Computed values

r2SCAN predicts that Sr3Au3Sn2 in Cmcm has an Au–Sn nearest-neighbor distance of 2.76 Å and a Sr–Au nearest-neighbor distance of 3.33 Å. r2SCAN predicts that Ag2RuF6 in P42/mnm has a Ru–F nearest-neighbor distance of 1.89 Å and an Ag–F nearest-neighbor distance of 2.35 Å. r2SCAN+U predicts that MgV$_{2}$O$_{4}$ (magnesium vanadium oxide) in P1 has a V–O nearest-neighbor distance of 1.91 Å and a Mg–O nearest-neighbor distance of 1.94 Å. r2SCAN gives AmPO4 in P21/c a P–O nearest-neighbor distance of 1.54 Å and an Am–O nearest-neighbor distance of 2.42 Å.